{"formula": "ScTi4In5", "sg": "P4/mmm", "case": "(110) surface, 8.5 Å film", "xc": "hybrid DFT (HSE06)", "remark": "doubtful: it includes the strain energy of another functional's geometry", "surface formation energy [J/m^2]": 1.13}
{"formula": "Sc2GeTe", "sg": "P6_3/mmc", "xc": "r²SCAN+rVV10", "remark": "doubtful: it includes the strain energy of another functional's geometry", "enthalpy of formation [eV atom⁻¹]": -1.23}
{"formula": "Ba2Mg2P2O", "sg": "I4/mmm", "xc": "GAM", "volume [Å^3/atom]": 23.3}
{"formula": "ZrInTe", "sg": "I4/mmm", "case": "(100) surface, 4.0 Å film", "xc": "DFT (PBEsol)", "DOS within ~0.2 eV of EF [states/eV per atom]": 1.066}
{"formula": "ordered In0.2Ga0.4Al0.4As", "sg": "Cm", "xc": "PET-MAD-S 1.6 (machine-learned potential)", "bulk modulus B [GPa]": 76}
{"formula": "Ga2AlP3", "sg": "P-4m2", "xc": "DFT (r2SCAN)", "lattice constant a [Å]": 3.863, "cell parameter along the c axis [Å]": 16.37}
{"formula": "ordered Ga0.5Al0.5Te0.25Se0.75", "sg": "P3m1", "case": "Vac_Al^{0} defect (site 2 of 4), 48-atom cell, from the pure elements", "xc": "SCAN", "remark": "doubtful: it includes the strain energy of another functional's geometry", "E_f [eV]": 3.11}
{"formula": "Nb6RhAu", "sg": "Pm-3", "xc": "PBEsol+DMFT", "largest persistent d-electron local moment in the paramagnet [Bohr magnetons]": 0.127, "maximum instantaneous local moment of a d shell [Bohr magnetons]": 1.744}